Simulation summary

When Ag diffusion along the coincidence interface of Cu(111) with bcc Ta(110) (matched at 14:10 surface cells, rotated by 10.2°, Ta strained by 3.1% and -2.7%) is calculated with PBEsol (remark: the same calculation in r2SCAN missed its lab check; an idealized interface), the relative energy of substitutional Ag, referenced to the most stable Ag state there is 0.00 eV and the relative energy of the substitutional Ag–vacancy pair on Cu sites, referenced to the most stable Ag state there is 0.51 eV.